## Mo3VS5Se3 (P3m1), neutral V-on-Mo antisite (site 2 of 3), 36-atom cell, from the pure elements
r2SCAN+D3(BJ) results
defect formation energy: 0.02 eV

## CuGaSiO4 (I212121), Ge on the Si site (Ge_Si), on 1 of 4 sublattice sites
sX-LDA results
calculated width of the largest electronic gap close to E_F: 2.537 eV
calculated energy gap between occupied and unoccupied states: 2.537 eV

## wurtzite InAs (P63mc), Li substituting for In, 1 in 18
AM05 results
calculated energy gap between occupied and unoccupied states: 0.000 eV

## IrPTe (P213), neutral antisite P on the Ir sublattice (P_Ir), 24-atom host supercell
DFT-r2SCAN results
mean outward displacement of first-shell atoms from the defect site: 0.081 Å
maximum host-atom displacement: 0.106 Å

## KNaGdTaO5 (P4/nmm), (100) surface, 11.3 Å film
DFT-HSE06 results
electron affinity χ: 0.87 eV

## D03 Fe3Ga, Hg on the Ga site (Hg_Ga), x_Hg = 12.5%
DFT-r2SCAN results
remark: doubtful: the average over energy may be far from the value at the Fermi level itself, and can even change the other way
near-Fermi-level density of states (DOS, window half-width ≈ 0.4 eV): 0.747 states/eV per atom
spin polarization ratio near the Fermi energy: -55.96 %

## Mg2Al2Se5 (P-3m1), two-dimensional (2D) nanosheet, number of layers: 2
r2SCAN+D3(BJ) results
VBM depth below vacuum: 5.14 eV

## Rb2PdCl3I (Amm2), (110) slab, thickness t = 8.2 Å
r2SCAN+rVV10 results
surface energy γ: 0.27 J/m^2

## YAlCO (P63mc), Si on the C site (Si_C), on 1 of 8 sublattice sites
PET-OMat-S+D3(BJ) (machine-learned potential) results
substitution energy E_sub: 1.31 eV

## Au2Zn2Al (P2/c)
BEEF-vdW results
near-Fermi-level density of states (DOS, window half-width ≈ 0.4 eV): 0.294 states/eV per atom

## BaRhZn2 (R3m)
DFT-PBEsol results
unit-cell edge length a: 4.362 Å
c lattice constant: 16.62 Å
mass per unit volume: 6.748 g/cm3
mean distance to the closest neighbouring atom: 2.685 Å
min. internuclear distance: 2.522 Å

## WTi2SiC4 (Pm), Ge on the C site (Ge_C) (next to 1 Si, 2 Ti and 1 W), on 1 of 16 sublattice sites
DFT-HSE06 results
near-Fermi-level density of states (DOS, window half-width ≈ 0.4 eV): 0.216 states/eV per atom

## BaMg2Si2 (I4/mmm), Li substituting for Mg, 1 in 10
OFR2 results
remark: doubtful: it includes the strain energy of another functional's geometry
substitution energy E_sub: -0.10 eV

## BeAg2SiTe2Se2 (C2)
WC results
electron band mass: 0.13 m_e

## BaInVF6 (P3m1)
PBEsol+DMFT results
largest lasting magnetic moment of any d shell in the paramagnetic regime: 1.963 Bohr magnetons
largest instantaneous d-shell moment m_inst: 2.082 Bohr magnetons

## Sc5GaTe4 (I4/m), (110) slab, thickness t = 12.9 Å
DFT (LDA) results
remark: doubtful
work function: 3.52 eV